Ag$_{3}$Mg (space group I4/mmm)
functional: PW91
average DOS within approximately ±0.2 eV of the Fermi level: 0.285 states/eV per atom
mean carrier speed at the Fermi energy: 13.09 10⁵ m/s

ScNbPSe2 (space group R3m), on the lattice of ScNbPTe2
functional: r²SCAN+rVV10
average DOS within approximately ±0.2 eV of the Fermi level: 0.440 states/eV per atom

HfSiGe2 (space group P-4m2)
functional: PBEsol
average DOS within approximately ±0.2 eV of the Fermi level: 0.540 states/eV per atom
mean carrier speed at the Fermi energy: 3.095 10⁵ m/s

technetium mononitride (space group P6$_{3}$/mmc), ε$_{biax}$ = +2.4% in the (0001) plane, all other strains zero
functional: PBE
average DOS within approximately ±0.2 eV of the Fermi level: 0.723 states/eV per atom
mean carrier speed at the Fermi energy: 5.088 10⁵ m/s
mean in-plane normal stress in the tension-positive convention: 14.63 GPa

Mo4STe7, sheet
functional: PW91
average DOS within approximately ±0.2 eV of the Fermi level: 0.292 states/eV per atom

AlTaHfC (space group P$\bar{3}$m1)
functional: SCAN
average DOS within approximately ±0.2 eV of the Fermi level: 0.299 states/eV per atom

RuMnAs (space group P$\bar{6}$2m), P = 1.5 GPa
functional: PBE
average DOS within approximately ±0.2 eV of the Fermi level: 0.418 states/eV per atom
spin polarization near E$_{F}$: -39.14 %
maximum site-projected spin moment: 3.994 μB

NbTi$_{2}$N$_{3}$ (space group I4/mmm), ε$_{biax}$ = +2.25% in the (001) plane, all other strains zero
functional: LAK
average DOS within approximately ±0.2 eV of the Fermi level: 0.458 states/eV per atom

AlIn$_{2}$NSb$_{2}$ (space group I$\bar{4}$m2)
functional: PBEsol
average DOS within approximately ±0.2 eV of the Fermi level: 0.343 states/eV per atom

ordered Au$_{3}$Sn$_{0.5}$Ge$_{0.5}$ (space group Pmm2)
functional: PBEsol
average DOS within approximately ±0.2 eV of the Fermi level: 0.287 states/eV per atom

CrRe$_{2}$ (space group P$\bar{3}$m1), +1.2% biaxial strain parallel to (10$\bar{1}$0)
functional: r2SCAN
average DOS within approximately ±0.2 eV of the Fermi level: 1.007 states/eV per atom

VSn$_{2}$Se$_{3}$Te$_{3}$ (space group P3m1)
functional: PBE+D3(BJ)
average DOS within approximately ±0.2 eV of the Fermi level: 0.625 states/eV per atom
spin polarization near E$_{F}$: 41.56 %
maximum site-projected spin moment: 1.471 μB

Mo$_{2}$Zr$_{4}$ON (space group P$\bar{3}$m1)
functional: PBE
average DOS within approximately ±0.2 eV of the Fermi level: 0.878 states/eV per atom

A15 AuV$_{3}$
functional: PBEsol
average DOS within approximately ±0.2 eV of the Fermi level: 1.765 states/eV per atom

L10 CuNi, -0.8% biaxial strain parallel to (001)
functional: r2SCAN
remark: doubtful
average DOS within approximately ±0.2 eV of the Fermi level: 1.014 states/eV per atom

Ti$_{3}$LiS$_{6}$ (space group P$\bar{3}$m1), +3% biaxial strain parallel to (0001)
functional: r2SCAN
average DOS within approximately ±0.2 eV of the Fermi level: 0.450 states/eV per atom